First-principles data

| compound | symmetry | method | result |
|---|---|---|---|
| monoclinic Sr3Si2As4 | C2/c | an optimally tuned hybrid (PBE-based) | tuned percentage of short-range HF exchange 29.2 %; Wannier spread Ω of the orbital used for tuning 3.52 Å² |
| orthorhombic PtSi | Pnma | r2SCAN+rVV10 | bulk modulus B0 196 GPa |